Simulation summary

gaseous SbHCl2⁻, doublet, anion of: dichlorohydridoantimony by ωB97X-D3(BJ) -> r(Sb-H) 1.699 Å, distance from central Sb to ligand Cl 2.603 Å, angle Cl-Sb-Cl 169 deg, smallest Cl–Sb–H valence angle 84 deg, maximum bond angle θ(Cl-Sb-H) 85 deg